DFT results

[DFT-HSE06] Sb2O5(110) slab (space group #15), O termination above SbO, from the bulk band edges: electron affinity (EA) = 5.8 eV
[DFT-HSE06] K2CdPb(001) slab (space group #63), Cd termination above K2Pb, from the bulk band edges: electron affinity (EA) = 3.0 eV
[r2SCAN+U] ZnNiP4O12 (space group C2/c), (11-1) surface, ending in half a plane of O over Zn (out of ZnO), O, PO, O, O, O, PO, P (out of PO) and O, from the bulk band edges: electron affinity (EA) = 4.5 eV
[DFT-r2SCAN] SrSc2S4(101) slab (space group #62), S termination above ScS, S and S, from the bulk band edges: electron affinity (EA) = 4.7 eV
[DFT-HSE06] RbCrO3Cl(001) slab (space group #14), O termination above RbCrCl, from the bulk band edges: electron affinity (EA) = 4.1 eV
[DFT-HSE06] half-Heusler HfPdSn(111) slab (space group #216), Sn termination above Pd, from the bulk band edges: electron affinity (EA) = 3.7 eV
[DFT-HSE06] beta-SrCN2 (space group R-3m), (11-20) surface, ending in SrCN2 over SrCN2, from the bulk band edges: electron affinity (EA) = 0.5 eV
[DFT-HSE06] BiSb3S6(10-1) slab (space group #11), Sb termination above S and S, from the bulk band edges: electron affinity (EA) = 3.9 eV
[DFT-HSE06] akimotoite (MgSiO3), (01-12) slab, O termination above O and Mg, from the bulk band edges: electron affinity (EA) = -0.2 eV
[DFT-HSE06] SiO2(111) slab (space group #227), half a plane of O termination above Si, from the bulk band edges: electron affinity (EA) = 4.2 eV; vs experimental value: SiO2 (amorphous): electron affinity = 0.9 eV (300 K, approximate)
[DFT-r2SCAN] CrP4(110) slab (space group #15), half a plane of P termination above P, from the bulk band edges: electron affinity (EA) = 5.1 eV
[DFT-r2SCAN] MgZn3O4 (space group Pmn21), (110) surface, ending in ZnO over ZnO, ZnO and MgO, from the bulk band edges: electron affinity (EA) = 4.5 eV
[DFT-r2SCAN] Li3Ba2NbN4(001) slab (space group #15), Li termination above BaN, from the bulk band edges: electron affinity (EA) = 0.2 eV
[DFT-r2SCAN] Ba4HfTi3O12(110) slab (space group #107), half a plane of O termination above Ba2HfTiO2, from the bulk band edges: electron affinity (EA) = 4.3 eV
[DFT-HSE06] Al(IO3)3 (space group P63), (11-20) surface, ending in half a plane of Al over O, from the bulk band edges: electron affinity (EA) = 3.9 eV
[DFT-HSE06] Ge5Te4Se(11-1) slab (space group #12), half a plane of Ge termination above Te, Ge and Se, from the bulk band edges: electron affinity (EA) = 4.0 eV